DFT results

Calculations on AgAlTe2(110) on a TiO2(100) (P42/mnm) substrate with r2SCAN+rVV10 with HSE06 band edges yield a band offset VBM(AgAlTe2) − VBM(TiO2) of 2.81 eV and a band offset CBM(AgAlTe2) − CBM(TiO2) of 1.40 eV.
With r2SCAN+rVV10, we obtain for P63/mmc ZrNi3(10-10) on R-3m Bi2Se3(0001) (remark: this method failed a lab check: work of separation) a work per unit area to separate the interface into two free surfaces of 1.82 J/m^2.
With r2SCAN with HSE06 band edges, we obtain for the ZrSi2/Ga2AsSb(001) interface (remark: this method failed a lab check: a barrier's change between two contacts on one III–V crystal; this method failed a lab check: a barrier's change between two nitrides or other such compounds on Si or Ge) an electron Schottky barrier of 0.293 eV and a hole Schottky barrier of 0.118 eV.
With r2SCAN+rVV10 with HSE06 band edges, we obtain for Fm-3m Al(111) on I4/mcm KInTe2(100) (remark: this method failed a lab check: a barrier's change between two metals on one substrate) an electron Schottky barrier of 0.150 eV and a hole Schottky barrier of 1.46 eV.
Calculations on Ge/Si0.71875Ge0.28125 on Si0.03Ge0.97(001) with HSE06+SOC yield a band offset CBM(Si0.71875Ge0.28125) − CBM(Ge) of -0.536 eV, a band offset VBM(Ge) − VBM(Si0.71875Ge0.28125) of 0.401 eV, a calculated bandgap of Ge of 0.715 eV and a calculated bandgap of Si0.71875Ge0.28125 of 0.579 eV.
With r2SCAN+rVV10, we obtain for ZnGeP2(100) covered by Nb3Te(100) a minimum distance across the interface d_min of 2.52 Å and an interface dipole Δ of -0.203 eV.
Calculations on Sb2Te(0001) on a cubic ZnS(110) substrate with r2SCAN+rVV10 with HSE06 band edges (remark: this method failed a lab check: a barrier's change between two metals on one substrate) yield an electron Schottky barrier of 1.57 eV and a hole Schottky barrier of 1.84 eV.
Calculations on Pmmn CuTe(001) on R-3m CsICl2(01-12) with r2SCAN+rVV10 yield a minimum distance across the interface d_min of 3.58 Å and an interface dipole Δ of -0.149 eV.
Calculations on the GaN/a-Al0.9P0.1O1.6 interface with r2SCAN with hybrid band edges (remark: a learned potential made the glass) yield a VBO (barrier for holes from GaN into Al0.9P0.1O1.6) of 1.50 eV.
With r2SCAN+rVV10 with HSE06 band edges, we obtain for CaIn2P2(10-10) on a BaCu4S3(011) substrate a band offset VBM(CaIn2P2) − VBM(BaCu4S3) of 0.653 eV and a band offset CBM(CaIn2P2) − CBM(BaCu4S3) of 0.928 eV.
Calculations on Al0.875Ga0.125P/Al0.5Ga0.5P on GaP(001) with HSE06+SOC yield a band offset CBM(Al0.5Ga0.5P) − CBM(Al0.875Ga0.125P) of 0.228 eV, a band offset VBM(Al0.875Ga0.125P) − VBM(Al0.5Ga0.5P) of -0.218 eV, a calculated bandgap of Al0.875Ga0.125P of 2.20 eV and a calculated bandgap of Al0.5Ga0.5P of 2.21 eV.
Calculations on Na3AgO2(001) covered by MnPt(110) with r2SCAN+rVV10 yield a minimum distance across the interface d_min of 1.99 Å and an interface dipole Δ of 3.23 eV.